DFT results

Substitutional Ni on the Ti site in tetragonal STO in #140 (charge state -1, total spin 1/2, approximate point group C1) was studied in r²SCAN on HSE06 geometries (remark: some of the distortion may be the host's own), where its summed spin population Σρ(Ni) equals 0.91 electrons, its summed spin population Σρ(O) equals 0.04 electrons, its summed spin population Σρ(Sr) equals 0.00 electrons and its summed spin population Σρ(Ti) equals 0.05 electrons.
Within PBEsol on HSE06 geometries, substitutional Ni on the Sn site in tetragonal rutile tin dioxide (charge -1, spin 3/2, about D2h symmetry) (remark: the ground state is unsure) is found to have a summed spin population Σρ(Ni) of 1.91 electrons, a summed spin population Σρ(O) of 1.06 electrons and a summed spin population Σρ(Sn) of 0.03 electrons.